Calculated properties

Calculations on gallium aluminum nitride (GaAlN₂) [Pmc2₁, no. 26] with DFT-PBEsol yield a volume of 10.9 Å³ per atom.
Calculations on the (112̄0) surface of Ni-Cu compound Ni₂Cu [P3̄m1, no. 164] (6.3 Å film) with DFT-PBE yield a mean distance to the nearest neighbour of 2.417 Å, a distance between the film's outermost nuclei of 5.018 Å and a shortest distance between two atoms of 2.378 Å.
With PBE+D3(BJ), we obtain for an isolated sheet of indium gallium sulfide (InGaS₂) [P3m1, no. 156] (2 layers) a mean distance to the nearest neighbour of 2.443 Å, a height between the outermost atoms of 12.88 Å and a mean spacing of the layers of 7.818 Å.
Calculations on an isolated sheet of GeS₂ [P4₂/nmc, no. 137] (3 layers) with PBEsol+D3 yield an ionization potential of 5.62 eV.
With DFT (LDA), we obtain for the (001) surface of iron antimonide (FeSb₂) [Pnnm, no. 58] (6.2 Å film) (remark: doubtful) a calculated band gap of 0.00 eV. In experiments on bulk FeSb2 (Pnnm), the band gap is 0.05 eV.
With DFT-PBE, we obtain for Al substituting for Pb in PbGe [F-43m] (6.25% Al) a density of states within about 0.4 eV of the Fermi level of 0.217 states/eV per atom.
Calculations on Zr substituting for Sr in SrCd [Pm-3m] (12.5% Zr) with revTPSS yield a density of states within about 0.4 eV of the Fermi level of 0.730 states/eV per atom.
Calculations on TaNbAsP [Pc] with DFT-PBE yield an energy of formation of -0.78 eV per atom.
Calculations on magnesium indium aluminum silicide (MgInAl₂Si₂) [Pmn2₁, no. 31] with DFT-PBE (remark: doubtful: it includes the strain energy of another functional's geometry) yield an energy of formation of 0.11 eV per atom.
With DFT-PBE, we obtain for neutral Vac_Sn in rhombohedral CdSnO₃ (30-atom cell) a mean outward shift of the defect site's first shell of neighbours of 0.237 Å and a largest shift of a host atom of 0.303 Å.
With DFT (LDA), we obtain for Hg6S2Se3Te [P3m1] a lattice constant a of 4.266 Å and a lattice constant c of 21.00 Å.
Calculations on the (11-20) surface of NaLaO2 [R-3m] (7.3 Å film) with DFT (LDA) yield an electron affinity of 1.56 eV.